Task: estimate the PET-OMat-S (machine-learned potential) result for Ni2In3 (P-3m1).
Answer: lowest zone-centre optic mode frequency (negative when imaginary) 102.2 cm^-1

Task: estimate the SCAN+rVV10 result for Ti3Pd (Pm-3n).
Answer: formation enthalpy -0.4 eV atom⁻¹